Computed values

HSE06+D3(BJ) run on monoclinic bismuth sulfide (Bi2S3) (P2_1/c) finished: theoretical minimum direct energy gap = 1.168 eV; vs lab value: Bi2S3 (Pnma): smallest direct gap 1.7 eV (electrodeposited film)